crystal & system & method & remark & Ti 2p3/2 core-level shift with respect to the substrate line [eV] \\
\hline
bare C54-TiSi2(001) & surface Ti atom (bonded to 8 Si, and to C of the adsorbate; level with the adsorbate-free surface's top heavy atom) beside reacted SiMe3Cl (split into C3H9Si (on Si and Ti) and Cl (on Ti)), coverage 0.64 per nm² & PBEsol ΔSCF on r2SCAN+rVV10 geometries & its lab check passed, but had no case like this; the thin slab distorts; the surface is metastable, as it has a lower form; other products may be lower & 0.54 \\
pristine TiN(100) & surface Ti atom (bonded to 5 N, and to N of the adsorbate; 0.1 Å below the adsorbate-free surface's top heavy atom) beside intact adsorbed N2, coverage 0.86 per nm² & PBEsol ΔSCF on r2SCAN+rVV10 geometries & its lab check passed, but had no case like this & -0.05 \\